Simulation summary

Calculations on ScInO3 (space group R3c) with WC yield a directionally averaged hole effective mass (harmonic mean) of 1.745 m_0.

Calculations on Cu2AlGaO4 (space group Imm2) ((001) biaxial strain, ε∥ = +1%, ε⊥ = 0) with LDA (remark: doubtful) yield a directionally averaged hole effective mass (harmonic mean) of 6.516 m_0.

With PBEsol, we obtain for Pb3CdSe4 (space group C2/m) (+3% biaxial strain in the (100) plane) a directionally averaged hole effective mass (harmonic mean) of 0.244 m_0, a ΔE vs. the undeformed cell of 9.895 meV atom⁻¹ and a mean in-plane normal stress in the tension-positive convention of 1.963 GPa.

Calculations on SnSi5C6 (space group P3m1) (external pressure of 3 GPa) with GFN1-xTB (tight binding) yield a directionally averaged hole effective mass (harmonic mean) of 1.226 m_0.

Calculations on a sheet of BiSBr with PW91 yield a directionally averaged hole effective mass (harmonic mean) of 0.864 m_0.

With r²SCAN, we obtain for ZrSi2N4 (space group R3m) (remark: doubtful) a directionally averaged hole effective mass (harmonic mean) of 0.954 m_0.

Calculations on HfSiC2 (space group P63mc) with r²SCAN yield a directionally averaged hole effective mass (harmonic mean) of 0.469 m_0, a shear modulus (VRH average) of 64.65 GPa, a Young's modulus (Voigt–Reuss–Hill average) of 172.4 GPa, a second-order elastic constant C11 of 295.8 GPa and a second-order elastic constant C12 of 95.82 GPa.

With PBE, we obtain for Cs2Pt3S2Se2 (space group Fmm2) (+1% isotropic strain within the (001) plane) a directionally averaged hole effective mass (harmonic mean) of 1.347 m_0, a ΔE vs. the undeformed cell of 1.448 meV atom⁻¹ and a mean in-plane normal stress in the tension-positive convention of 0.760 GPa.